Within B2GP-PLYP-D3(BJ)//ωB97X-D3(BJ), the gas-phase ion-pair formation e⁻ + GaEtCl2 → GaEtCl⁺ + Cl⁻ + e⁻ (remark: not checked against measurements) is found to have a thermodynamic threshold (T = 0 K) of 7.65 eV.

Within transition-state theory on ωB97M-V//r2SCAN+rVV10, the reaction Ru(tmm)(CO)3 → Ru(tmm)(CO)2* + CO (Ru(tmm)(CO)3 = tricarbonyl(trimethylenemethane)ruthenium) at a full inhibitor layer of butyltrihydroxysilane (bound by Si(nBu)(OH)3 → SiC4H11O3* + H*; 2.8 per nm²), less one molecule per cell, on methylated a-SiO2 slab modeling SiOCH, bearing 2.8 Si-CH3 groups and 1.4 OH groups per nm² (1.45 nm² cell, gas at 10 Pa) (remark: not checked against measurements; from a constrained structure, not a true saddle; one patch of a glass that a learned potential made; the slab may have a lower form; with estimated vibrations) is found to have a log10 of the net turnover frequency in s⁻¹ at 150 °C, neglecting competing reactions of -14.3, a log10 of the net turnover frequency in s⁻¹ at 250 °C, neglecting competing reactions of -11.7 and a log10 of the net turnover frequency in s⁻¹ at 350 °C, neglecting competing reactions of -9.9.

monoclinic (P21/c) ZrO2 with La on 12.5% of the cation sites and Ta on 12.5% of the cation sites (stress-free, one quasi-random Zr24La4Ta4O64 cell) was studied in DFT-r2SCAN (remark: not checked against measurements), where its ⟨ε_∞⟩ equals 4.91.

the process AlCl2(NCO)(g) + e⁻ → AlCl(NCO)(g) + Cl⁺(g) + 2e⁻ was studied in CCSD(T)//ωB97X-D3(BJ) (remark: not checked against measurements), where its thermodynamic threshold (T = 0 K) equals 17.94 eV.

Within rev-vdW-DF2, cyclo[CH(SiI2)CHCHCHCH](ads) → C5H5(ads) + SiI2(ads) over Si-terminated TaSi2 (10-12) (remark: not checked against measurements) is found to have a reaction energy at infinite separation of the adsorbed species of 0.47 eV.

Within transition-state theory on optB88-vdW//r2SCAN+rVV10, tricarbonyl(cycloheptatriene)molybdenum adsorbed on a full inhibitor layer of ethanol (bound by EtOH → C2H5O* + ½ H2; 5.9 per nm²), less one molecule per cell, on bare Mo(110) slab (1.54 nm² cell, gas at 10 Pa) (remark: not checked against measurements; it binds more strongly between the inhibitors; the reference layer relaxed to a lower form; with estimated vibrations) is found to have a log10 θ_eq of the intact molecule at 250 °C, neglecting reactions of -8.0.

Rh adatom on free-standing 1H-WS2 monolayer with a WS_6 vacancy, one W removed with all six nearest S (where it lands) was studied in r2SCAN+rVV10, where its Rh Bader charge equals -0.56 e, its Rh magnetic moment (Hirshfeld) equals 0.01 Bohr magnetons, its net magnetic moment (spin) equals 1 Bohr magnetons and its shortest Rh–W distance d_min equals 2.47 Å.

Within r2SCAN+rVV10, polar orthorhombic Hf0.5Zr0.5O2 (space group Pca2₁) ((001) film at -1% biaxial strain, one quasi-random Hf16Zr16O64 cell, single domain, axis 1 the long one and 3 along the polarization as counted from fluorite) (remark: not checked against measurements) is found to have an elastic stiffness C11 of 436 GPa, an elastic stiffness C22 of 411 GPa, an elastic stiffness C33 of 408 GPa, an elastic stiffness C23 of 141 GPa, an elastic stiffness C13 of 131 GPa and an elastic stiffness C12 of 181 GPa.

Sc_i in scandium trialuminide (Pm-3m, No. 221) (in an open site, not as a dumbbell, lowest such form found) was studied in r2SCAN + dilute-defect thermodynamics with r2SCAN vibrations (remark: not checked against measurements), where its log10 of the equilibrium defect site fraction (per lattice site) at 400 °C, on-stoichiometry equals -30.4, its log10 c_eq (per lattice site) at 400 °C, Al-rich by 0.2 at.% equals -37.6 and its log10 c_eq (per lattice site) at 400 °C, Sc-rich by 0.2 at.% equals -23.6.

The reaction Si2H6(g) → Si2H5* + H* (dissociative adsorption) at the two atoms of one dimer (bare Si and bare Si) on bare Si(001)-2×1 surface with one P atom buried just below the reaction site (2.36 nm² cell) was studied in RPBE//r2SCAN+rVV10 (remark: not checked against measurements), where its adsorption energy of the reactant before it reacts (negative values mean binding) equals 0.12 eV and its overall reaction energy, from the separated reactants to the product equals -1.71 eV.

Within DFT-r2SCAN, B20 PdAl (remark: not checked against measurements) is found to have a (ħω_p)² of 17.9 eV².

The reaction O-H* + SiMe3(NMe2) → O-SiMe3* + HNMe2 (first ligand exchange) on hydroxylated α-Al2O3(0001), with 5.1 terminal OH and 5.1 bridging OH per nm² (1.37 nm² cell) was studied in transition-state theory on r2SCAN+rVV10 (remark: this method missed its lab check on barriers), where its common logarithm of the rate constant in s⁻¹ for the adsorbed reactant to cross the barrier at 100 °C equals 2.9, its common logarithm of the rate constant in s⁻¹ for the adsorbed reactant to cross the barrier at 200 °C equals 4.9, its common logarithm of the rate constant in s⁻¹ for the adsorbed reactant to cross the barrier at 300 °C equals 6.3 and its common logarithm of the rate constant in s⁻¹ for the adsorbed reactant to cross the barrier at 400 °C equals 7.2.